DFT results

Formula  Symmetry  System  Theory  Result
NiO  R-3m  -  MS2  net moment 0.0 μB/atom
CoNi3Ge2Si2  Pm  -  DFT (PBE)  energy of formation -0.4 eV/atom
Ge2Ga2Se5  P-3m1  -  rVV10  energy of formation -0.3 eV/atom
Fe4Co  Fmmm  +4.5% shear strain between [100] and [010]  DFT (PBEsol)  mean distance to the nearest neighbour 2.369 Å; shortest distance from Fe to its first shell of neighbours 2.369 Å; longest distance from Fe to its first shell of neighbours 2.472 Å